Simulation summary

Formula & System & Theory & ΔE_sub [eV] \\
\hline
hexagonal InGaO3 & Al-on-In substitution (Al_In), site fraction 1/8 & PBEsol & -2.88 \\